Computed values

MACE-MPA-0 (machine-learned potential) predicts that the tetragonal PtTa(110) surface (P4/mmm, No. 123) (5.9 Å film) has a surface energy of 2.45 J/m2.